{"formula": "MnAu₄Ga", "sg": "#2", "xc": "DFT (r2SCAN)", "maximum local spin magnetic moment μ_spin within a sphere [Bohr magnetons]": 4.22}